We ran r2SCAN meta-GGA on Mg3CuO4 (Pm-3m, no. 221) and found that its electronic DOS in a window of about ±0.4 eV centered on the Fermi energy is 0.170 states/eV per atom and its highest Γ-point phonon frequency of the simulation cell is 566.3 cm-1.
When ordered Ca3Mg0.5Cd1.5In (I4mm, no. 107) is calculated with HSE06 hybrid DFT, the electronic DOS in a window of about ±0.4 eV centered on the Fermi energy is 0.482 states/eV per atom.
When zirconium sulfocarbide (Zr2CS) (R3m, no. 160) is calculated with PET-OMat-S (machine-learned potential), the lowest optical phonon frequency at Γ (imaginary shown as negative) is 184.1 cm-1.
We ran vdW-DF-cx on AlPt3 (Pm-3m) (remark: without LO-TO splitting) and found that its top zone-centre optical mode is 223 cm-1.
We ran DFT (PBEsol) on Cr2Ir (Fd-3m) and found that its V/N is 12 Å3/atom.
We ran PET-OMat-S (machine-learned potential) on CsZnAs (P6_3/mmc, no. 194) and found that its formation energy from the elements is -0.4 eV/atom.
When Sc2InN3 (P-3m1) (+1% uniaxial strain along [0001]) is calculated with DD-PBE0, the calculated VBM–CBM gap is 1.7 eV.
We ran HSE06 hybrid DFT on MgSb2 (I4_122, no. 98) and found that its mass density is 4.787 g/cm³, its mean nearest-neighbor separation is 2.851 Å, its lattice constant a is 8.622 Å, its c is 4.999 Å and its average bond length from Sb to its 4 closest atoms is 2.858 Å.
We ran HSE06 hybrid DFT on ordered Cd0.25Hg0.25Zn0.5S (I-4, no. 82) (on the lattice of CdHgZn2Se4) and found that its calculated minimum direct energy gap is 1.631 eV.
When KNbO3 (Amm2) is calculated with HISS, the calculated minimum direct energy gap is 5.123 eV.
We ran WC on NiAu3 (I4/mmm, no. 139) and found that its V/N is 16 Å3/atom.
We ran MACE-MPA-0 (machine-learned potential) on Sr2AgMg (Amm2, no. 38) and found that its VRH shear modulus G is 9.78 GPa, its E_Hill is 25.01 GPa, its ν_VRH is 0.279, its polycrystalline P-wave velocity is 2.980 km/s, its polycrystalline shear wave velocity is 1.651 km/s and its θD from elastic constants is 166.5 K.